Calculated properties

| Crystal | Space group | Functional | Volume [Å³/atom] |
|---|---|---|---|
| Pb2Sn2STe3 | P4/mmm | PBEsol | 30 |